When Y4Ir7Sn6 (space group Im-3m) is calculated with r²SCAN, the ratio of absorption cross-section to particle volume for a small sphere suspended in water at wavelengths of 400 to 700 nm is 9.1 μm²/μm³ and the ratio of absorption cross-section to particle volume for a small sphere suspended in water at wavelengths of 700 to 1350 nm is 2.9 μm²/μm³.
When NbTcS4 (space group Pm) is calculated with r2SCAN+rVV10, the nearest-neighbour bond length d(Tc–S) is 2.39 Å and the nearest-neighbour bond length d(Nb–S) is 2.43 Å.
We ran r²SCAN on Sc6Ru5Cu (space group Immm) (remark: metallic, and in good metals electrons carry most of the heat) and found that its ratio of bulk to shear moduli (K/G) is 2.39, its longitudinal speed of sound is 5.56 km s⁻¹, its S-wave velocity VS is 2.88 km s⁻¹, its average acoustic velocity is 3.23 km s⁻¹, its θD is 378 K and its minimum lattice thermal conductivity κ_min is 0.98 W/m-K.
When LaAg6In6 (space group Immm) is calculated with r²SCAN, the real part of the dielectric function at 633 nm is -16 and the imaginary part of the dielectric function at 633 nm is 24.
When Tl2HgTcCl8 (space group P-1) is calculated with r2SCAN+rVV10 shifted to the HSE06 gap, the long-wavelength index of refraction is 2.03, the electronic part of the relative permittivity (εel) is 4.11, the 589 nm refractive index is 2.13, the birefringence in the long-wavelength limit is 0.108, the birefringence at a wavelength of 589 nm is 0.127 and the constringence is 11.
When K3Ce2ZrS6 (space group C2/m) is calculated with r2SCAN+rVV10, the atomic volume is 26.1 A^3/atom.
We ran r²SCAN on Sr3OsN3 (space group P63/m) and found that its average net Bader charge per Sr atom is 1.38 e, its average net Bader charge per Os atom is 0.68 e and its average net Bader charge per N atom is -1.53 e.
We ran r²SCAN on Y2Si (space group C2/m) and found that its ρλ figure of merit along the worst transport axis is 110 ×10⁻¹⁶ Ω m².
We ran r²SCAN on CaNiPdP2 (space group I-4m2) and found that its CIE L* is 70, its a* is 0.00, its b* (CIELAB color) is 2 and its CIELAB chroma C* is 2.
When Nb3Mo2Rh (space group P4/mmm) is calculated with r²SCAN, the atomic volume is 16.5 A^3/atom.
When Ra2OIF (space group C2/m) is calculated with r2SCAN+rVV10 shifted to the HSE06 gap, the long-wavelength index of refraction is 1.84, the electronic part of the relative permittivity (εel) is 3.39, the 589 nm refractive index is 1.88, the birefringence in the long-wavelength limit is 0.032, the birefringence at a wavelength of 589 nm is 0.038 and the constringence is 30.
When MnAl2Te4 (space group I-4) is calculated with r2SCAN+rVV10, the occupied Te 5p band centre relative to the VBM is -2.17 eV.
We ran r²SCAN on MgPdSi (space group P21/c) and found that its average net Bader charge per Mg atom is 1.62 e, its average net Bader charge per Pd atom is -1.39 e and its average net Bader charge per Si atom is -0.23 e.
We ran r2SCAN+rVV10 on Na2PdBr6 (space group P21/c) and found that its conduction-band effective mass is 1.90 mₑ.
When CsCuInP6O18 (space group P-1) is calculated with r²SCAN, the separation of the two highest valence bands in the VBM spin channel is 0.87 eV and the energy distance to the opposite-spin VBM is 0.68 eV.
We ran HSE06 on Ag2SnTeS2 (space group Cmc21) and found that its calculated direct gap Eg^dir is 1.11 eV, its calculated E_gap with SO coupling is 1.05 eV and its calculated minimum direct band gap with spin-orbit coupling is 1.05 eV.
When RbKCuF6 (space group P312) is calculated with r²SCAN, the energy above the convex hull is 83 meV per atom, the cohesive energy Ec is 3.32 eV per atom and the theoretical density is 2.91 g/cm^3.
When chlorothionite (K2Cu(SO4)Cl2) is calculated with HSE06, the largest absolute integrated magnetization in any Cu atomic sphere is 0.70 μB.
When Ca4IrAg (space group C2/c) is calculated with r²SCAN, the Fermi-level DOS projected onto Ca 3d orbitals (per eV per Ca atom) is 0.38, the Fermi-level DOS projected onto Ir 5d orbitals (per eV per Ir atom) is 0.18 and the Fermi-level DOS projected onto Ag 4d orbitals (per eV per Ag atom) is 0.022.
We ran r²SCAN on Ba3Zn5 (space group P63/mmc) and found that its density of states at the Fermi level is 0.67 per eV per atom.
We ran r²SCAN on Y3RhPd2 (space group Cmmm) and found that its average net Bader charge per Y atom is 1.64 e, its average net Bader charge per Rh atom is -1.78 e and its average net Bader charge per Pd atom is -1.57 e.
We ran r²SCAN on Sc6Ni5Pd (space group Cmmm) and found that its atomic volume is 16.0 A^3/atom.
When SrZnP (space group Pnma) is calculated with r²SCAN, the average Bader volume of Sr is 19.4 Å3, the average Bader volume of Zn is 21.2 Å3 and the average Bader volume of P is 32.7 Å3.
When V2Ni8Pt (space group C2/m) is calculated with r²SCAN, the V-site Vzz is 0.55 ×10²¹ V/m², the ηQ(V) is 0.67, the magnitude of the V quadrupole coupling constant is 0.694 MHz and the highest nuclear quadrupole resonance frequency of vanadium is 0.142 MHz.